DFT results

## S at a subsurface interstitial site of Rh(111), 1.8 S atoms/nm², most stable site 2.15 to 4.3 Å deep
BEEF-vdW on rescaled rev-vdW-DF2 geometries results
remark: the same calculation in rev-vdW-DF2 missed its lab check on pure metals
absorption energy (S taken from gaseous H2S minus H2, negative if exothermic): 1.92 eV
energy relative to S on the surface: 4.05 eV